First-principles data

PET-OMat-S (machine-learned potential) run on Zr3VP4 (P3m1, trigonal) finished: elastic constant C44 = 120.4 GPa, Poisson's ratio (Hill average) = 0.260, longitudinal speed of sound in a polycrystal = 6.754 km/s, transverse speed of sound in a polycrystal = 3.848 km/s, elastic Debye temperature = 490.7 K